DFT results

SCAN gives F-site O (O_{F}) (next to 1 Co and 2 Mg) in MgCoF4 in Cmmm (+1% equibiaxial strain parallel to (001), a {001} plane of the underlying tetragonal lattice, O doping level 12.5%) a cell spin magnetic moment of 7 μ_B and a maximum local spin moment of 3.036 μ_B.
r²SCANh predicts that a neutral O vacancy (site 2 of 3) in Cr3Mn3O8 in C2/m (28-atom cell) (remark: not the ground state) has a cell spin magnetic moment of 46 μ_B and a maximum local spin moment of 4.299 μ_B.
DFT (PBEsol) gives a neutral Ti self-interstitial (Ti_{i}) in CaPbTi2O6 in Amm2 (40-atom supercell) (remark: doubtful) a cell spin magnetic moment of 0.370 μ_B and a maximum local spin moment of 0.316 μ_B.
PBEsol+SOC predicts that Ni-site Al (Al_{Ni}) in wolframite-type nickel(II) molybdate in P2/c (1 in every 4 substituted) (remark: not the ground state) has a cell spin magnetic moment of 4.991 μ_B, a maximum local spin moment of 1.348 μ_B and a largest absolute orbital contribution to an atom's magnetic moment of 0.135 μ_B.
DFT (PBEsol) gives Ta substituting for Fe (12-fold site) in Fe3Al2Si3 in P-1 (1 in 12) a cell spin magnetic moment of 1 μ_B and a maximum local spin moment of 0.419 μ_B.
WC gives Hg substituting for Cu in delafossite YCuO2 in R-3m (1 in 7) a cell spin magnetic moment of 0.926 μ_B and a maximum local spin moment of 0.311 μ_B.
DFT-LDA gives Cu-site Mn (Mn_{Cu}) in 3R-copper(I) gallium oxide (doped with 25% manganese) a cell spin magnetic moment of 4.098 μ_B and a maximum local spin moment of 4.084 μ_B.
rVV10 predicts that Cl-site S (S_{Cl}) (site 2 of 2) in nickelous chloride (NiCl2) in P63mc (1 in every 16 substituted) has a cell spin magnetic moment of 15 μ_B and a maximum local spin moment of 1.486 μ_B.